hexagonal Cs1 Sc16 Te20 (space group P6̄m2)
functional: GGA-PBEsol
E_f: -1.24 eV/atom

tetragonal Be1 In1 Li1 Mg1 Te4 (space group I4̄)
functional: r²SCAN+rVV10
E_f: -0.73 eV/atom

HoCoGa5 (space group P4/mmm)
functional: r²SCAN
E_f: -0.46 eV/atom

tetragonal Mo1 Pd1 (space group P4/nmm)
functional: GGA-PBEsol
E_f: -0.07 eV/atom